First-principles data

MgV2Se4 in C2/m by PET-OMat-S (machine-learned potential) → bulk modulus B 52 GPa
ScPb2NbO6 in Amm2 by MACE-MPA-0 (machine-learned potential) → bulk modulus B 93 GPa
ordered Mg0.25Hg0.25Zn0.5S0.75Se0.25 in Cm by PET-OMat-S (machine-learned potential) → bulk modulus B 57 GPa
FrKNaAs in P-3m1 by HSE06 hybrid DFT → bulk modulus B 6 GPa